Task: estimate the r2SCAN result for Ge at the Σ9 (114)[1-10] symmetric tilt grain boundary in bcc Mo (substituting for Mo 2.1 Å from the boundary plane, one solute atom per 0.84 nm²) (remark: this method missed its lab check).
Answer: impurity segregation energy with respect to the substitutional position in bulk Mo (negative = attractive) -0.33 eV